{"formula": "monoclinic Cd4ZnTe5", "sg": "No. 8", "xc": "GGA-PBEsol", "m_e* [mₑ]": 0.06}
{"formula": "SnMgO2", "case": "isolated sheet, -1% in-plane biaxial strain", "xc": "GLLB-SC", "m_e* [mₑ]": 0.70}